The neutral Al vacancy (VAl) in ordered In0.5Al0.5N in R3m, #160 (28-atom cell, from the pure elements) was studied in GGA-PBE, where its defect formation enthalpy ΔHf equals 8.10 eV.